monoclinic Bi$_{2}$K$_{6}$O (10$\bar{1}$) (space group C2/c); r²SCAN+rVV10; surface formation energy 0.3 J m⁻²
Ca2Pd3Ag14 (space group R-3m), (0001) surface; r²SCAN; surface formation energy 1.0 J m⁻²
Sr2Th3Ge3C (space group P63/mcm), (10-10) surface; r²SCAN; surface formation energy 1.0 J m⁻²
orthorhombic CoYSi$_{2}$ (110) (space group Cmcm), spin polarisation off; r²SCAN; surface formation energy 1.6 J m⁻²
orthorhombic Mg$_{6}$Sb$_{2}$Te$_{3}$ (100) (space group Imm2); r²SCAN+rVV10; surface formation energy 0.4 J m⁻²
trigonal caesium nitrate (21$\bar{3}$0); r²SCAN+rVV10; surface formation energy 0.3 J m⁻²
orthorhombic CdNa$_{2}$Se$_{2}$ (010) (space group Ibam); r²SCAN+rVV10; surface formation energy 0.4 J m⁻²
tetragonal ordered CdTe$_{0.5}$S$_{0.5}$ (112) (space group P$\bar{4}$m2); r²SCAN+rVV10; surface formation energy 0.4 J m⁻²